Calculated properties

InGaZnO4 with an amorphous structure, In atom (bonded to 6 O; 2.42 Å from the defect) at interstitial H (charge +1; as a hydroxyl; nearest metals Zn at 2.2 Å, Ga at 2.3 Å, In at 2.4 Å, In at 2.6 Å and Zn at 2.7 Å) by r²SCAN (remark: such values missed their lab check, which had only other elements; a learned potential made the glass) -> indium-115 quadrupolar coupling C_Q 154 MHz, asymmetry η_Q of the quadrupole coupling tensor 0.76
In-Ga-Zn oxide (amorphous, 3:1:2 metal atomic ratio), In atom (bonded to 5 O; to 6 O without the defect; 2.46 Å from the defect) at an O vacancy (charge +2; the missing O was bonded to 3 In and 1 Ga; nearest metals Ga at 2.2 Å, In at 2.3 Å, In at 2.4 Å, In at 2.5 Å and Zn at 3.2 Å) by r²SCAN (remark: such values missed their lab check, which had only other elements; a learned potential made the glass) -> indium-115 quadrupolar coupling C_Q -167 MHz, asymmetry η_Q of the quadrupole coupling tensor 0.49